Simulation summary

Task: estimate the r²SCAN result for CdRuLi2H6 (space group Cm).
Answer: dNN(Ru–H) 1.69 Å, dNN(Li–H) 1.93 Å and dNN(Cd–H) 2.12 Å

Q: What does r²SCAN+rVV10 give for RePbO4Cl (space group C2/m)?
A: The dNN(Re–O) is 1.72 Å, the dNN(Pb–O) is 2.53 Å and the dNN(Pb–Cl) is 2.71 Å.

Task: estimate the r²SCAN result for BaAg2P2 (space group I4/mmm).
Answer: nearest-neighbour spacing d(P–P) 2.29 Å, dNN(Ag–P) 2.69 Å and dNN(Ba–P) 3.40 Å

Task: estimate the r²SCAN result for K2GeO2S (space group C2/m).
Answer: dNN(Ge–O) 1.71 Å, dNN(Ge–S) 2.15 Å and dNN(K–O) 2.70 Å

Task: estimate the r²SCAN result for AgPt8Y3 (space group R3m).
Answer: nearest-neighbour spacing d(Pt–Pt) 2.66 Å, dNN(Y–Pt) 3.00 Å and dNN(Pt–Ag) 3.07 Å

Task: estimate the r²SCAN result for Al15Ir7Ti8 (space group Imm2).
Answer: dNN(Ir–Al) 2.49 Å, dNN(Ti–Ir) 2.55 Å and dNN(Ti–Al) 2.57 Å

Task: estimate the r²SCAN result for NiAgSe3 (space group C2/m).
Answer: dNN(Ni–Se) 2.39 Å and dNN(Ag–Se) 2.65 Å

Q: What does r²SCAN give for PbKRb2F8 (space group P2/m)?
A: The nearest-neighbour spacing d(F–F) is 1.97 Å, the dNN(Pb–F) is 2.07 Å, the dNN(K–F) is 2.63 Å and the dNN(Rb–F) is 2.71 Å.

Task: estimate the r²SCAN+rVV10 result for C18H34N4O6 (space group P-1).
Answer: dNN(H–N) 1.02 Å, dNN(C–H) 1.09 Å and dNN(C–O) 1.24 Å

Task: estimate the r²SCAN result for Ga4CdBaO8 (space group Imm2).
Answer: dNN(Ga–O) 1.83 Å, dNN(Cd–O) 2.35 Å and dNN(Ba–O) 2.75 Å

Q: What does r²SCAN give for ordered SrPt3Ge0.5Si0.5 (space group C2/m)?
A: The dNN(Pt–Si) is 2.41 Å, the dNN(Pt–Ge) is 2.48 Å and the dNN(Sr–Pt) is 3.10 Å.

Q: What does r²SCAN+rVV10 give for C2H3KN4O4 (space group P21/c)?
A: The dNN(N–H) is 1.01 Å, the dNN(O–N) is 1.24 Å, the dNN(C–N) is 1.29 Å and the dNN(K–O) is 2.77 Å.